Computed values

1. Rh contact to InP(110) with 2 monolayers of interfacial MgS: GGA-PBEsol log10 of the density of states at midgap 13.01 per eV and cm², work of separation 1.33 J m-2, slope parameter S 0.48
2. Ti/GaP(110) interface with an interlayer of 3 atomic layers of Si: GGA-PBEsol log10 of the density of states at midgap 13.30 per eV and cm², work of separation 3.16 J m-2
3. Ca contact to GaP(110) with 3 monolayers of interfacial MgS: GGA-PBEsol log10 of the density of states at midgap 12.38 per eV and cm², work of separation 1.46 J m-2
4. Ge(110) covered with 3 atomic planes of AlP and topped with Rh: GGA-PBEsol log10 of the density of states at midgap 13.43 per eV and cm², work of separation 2.03 J m-2
5. Pd contact to InP(110) with 2 monolayers of interfacial MgS: GGA-PBEsol log10 of the density of states at midgap 13.41 per eV and cm², work of separation 1.25 J m-2, slope parameter S 0.48
6. Pt contact to GaP(110) with 2 monolayers of interfacial AlP: GGA-PBEsol log10 of the density of states at midgap 13.65 per eV and cm², work of separation 2.02 J m-2
7. Ti contact to GaP(110) with 3 monolayers of interfacial ZnS: GGA-PBEsol log10 of the density of states at midgap 13.10 per eV and cm², work of separation 1.18 J m-2, slope parameter S 0.30
8. Ca on 3-plane ZnS on Si(110): GGA-PBEsol log10 of the density of states at midgap 13.09 per eV and cm²
9. Au contact to InP(110) with 1 monolayers of interfacial MgS: GGA-PBEsol log10 of the density of states at midgap 13.69 per eV and cm², work of separation 1.33 J m-2, slope parameter S 0.49
10. interface between Ag and P-passivated 2-plane ZnS supported on Si(110): GGA-PBEsol log10 of the density of states at midgap 13.57 per eV and cm², work of separation 1.10 J m-2
11. Ti contact to GaAs(110) with 3 monolayers of interfacial MgS: GGA-PBEsol log10 of the density of states at midgap 12.55 per eV and cm², work of separation 1.36 J m-2
12. Ti contact to InP(110) with 2 monolayers of interfacial MgS: GGA-PBEsol log10 of the density of states at midgap 12.85 per eV and cm², work of separation 1.24 J m-2
13. Ag/H/InP(110): GGA-PBEsol log10 of the density of states at midgap 13.81 per eV and cm², work of separation 0.747 J m-2
14. Ti/GaAs(110) interface with an interlayer of 3 atomic layers of Si: GGA-PBEsol log10 of the density of states at midgap 13.58 per eV and cm², work of separation 2.44 J m-2
15. Si(110) covered with 3 atomic planes of AlP and topped with La: GGA-PBEsol log10 of the density of states at midgap 13.76 per eV and cm², work of separation 2.19 J m-2
16. Pd/GaP(110) interface with an interlayer of 3 atomic layers of Si: GGA-PBEsol log10 of the density of states at midgap 13.83 per eV and cm², work of separation 2.78 J m-2
17. Al on As on 2-plane Si on GaP(110): GGA-PBEsol log10 of the density of states at midgap 13.50 per eV and cm², work of separation 1.31 J m-2
18. Ca on 3-plane ZnS on Ge(110): GGA-PBEsol log10 of the density of states at midgap 13.28 per eV and cm², work of separation 1.16 J m-2
19. Au on 3-plane Si on GaAs(110): GGA-PBEsol log10 of the density of states at midgap 13.71 per eV and cm², work of separation 2.50 J m-2
20. Ca contact to InP(110) with 1 monolayers of interfacial MgS: GGA-PBEsol log10 of the density of states at midgap 14.01 per eV and cm², work of separation 1.20 J m-2